Within G₀W₀@r2SCAN, Al2CGa (P-3m1) is found to have an inelastic lifetime τ of 2 eV electrons in the G0W0 approximation of 9.7 fs, an electron inelastic mean free path λ at 2 eV in the G0W0 approximation of 8.0 nm, an electron inelastic mean free path λ at 5 eV in the G0W0 approximation of 2.1 nm, a quasihole lifetime at 2 eV from one-shot GW of 18.3 fs and an inelastic mean free path (IMFP) of 2 eV holes from G₀W₀ of 7.9 nm.
Cu2Si2As3P (Cmm2) was studied in G₀W₀@r2SCAN, where its inelastic lifetime τ of 2 eV electrons in the G0W0 approximation equals 20.3 fs, its electron inelastic mean free path λ at 2 eV in the G0W0 approximation equals 12.1 nm, its electron inelastic mean free path λ at 5 eV in the G0W0 approximation equals 1.7 nm, its quasihole lifetime at 2 eV from one-shot GW equals 4.0 fs and its inelastic mean free path (IMFP) of 2 eV holes from G₀W₀ equals 1.4 nm.
Lu3Se4 (C2/m) (start: r²SCAN) was studied in G₀W₀@r2SCAN, where its inelastic lifetime τ of 2 eV electrons in the G0W0 approximation equals 3.8 fs, its electron inelastic mean free path λ at 2 eV in the G0W0 approximation equals 1.8 nm and its electron inelastic mean free path λ at 5 eV in the G0W0 approximation equals 0.6 nm.
Within G₀W₀@r2SCAN, CdIn (R-3m) is found to have an inelastic lifetime τ of 2 eV electrons in the G0W0 approximation of 12.7 fs, an electron inelastic mean free path λ at 2 eV in the G0W0 approximation of 19.9 nm, an electron inelastic mean free path λ at 5 eV in the G0W0 approximation of 4.3 nm, a quasihole lifetime at 2 eV from one-shot GW of 13.2 fs and an inelastic mean free path (IMFP) of 2 eV holes from G₀W₀ of 17.8 nm.
C2ScW (P63/mmc) was studied in G₀W₀@r2SCAN, where its inelastic lifetime τ of 2 eV electrons in the G0W0 approximation equals 10.8 fs, its electron inelastic mean free path λ at 2 eV in the G0W0 approximation equals 3.9 nm, its electron inelastic mean free path λ at 5 eV in the G0W0 approximation equals 1.0 nm, its quasihole lifetime at 2 eV from one-shot GW equals 4.7 fs and its inelastic mean free path (IMFP) of 2 eV holes from G₀W₀ equals 1.4 nm.
B2Hf2Tc (P4/mbm) (start: r²SCAN) was studied in G₀W₀@r2SCAN, where its inelastic lifetime τ of 2 eV electrons in the G0W0 approximation equals 17.0 fs, its electron inelastic mean free path λ at 2 eV in the G0W0 approximation equals 5.1 nm, its quasihole lifetime at 2 eV from one-shot GW equals 7.2 fs, its inelastic mean free path (IMFP) of 2 eV holes from G₀W₀ equals 1.7 nm and its electron inelastic mean free path λ at 5 eV in the G0W0 approximation equals 1.4 nm.
NbS4Ti (P2/m) (start: r²SCAN) was studied in G₀W₀@r2SCAN, where its inelastic lifetime τ of 2 eV electrons in the G0W0 approximation equals 1.6 fs, its electron inelastic mean free path λ at 2 eV in the G0W0 approximation equals 0.3 nm, its quasihole lifetime at 2 eV from one-shot GW equals 6.5 fs, its inelastic mean free path (IMFP) of 2 eV holes from G₀W₀ equals 3.0 nm and its electron inelastic mean free path λ at 5 eV in the G0W0 approximation equals 0.4 nm.
Within G₀W₀@r2SCAN, BiScSe (P4/nmm) is found to have an inelastic lifetime τ of 2 eV electrons in the G0W0 approximation of 2.2 fs, an electron inelastic mean free path λ at 2 eV in the G0W0 approximation of 0.6 nm, an electron inelastic mean free path λ at 5 eV in the G0W0 approximation of 0.7 nm, a quasihole lifetime at 2 eV from one-shot GW of 8.8 fs and an inelastic mean free path (IMFP) of 2 eV holes from G₀W₀ of 4.9 nm.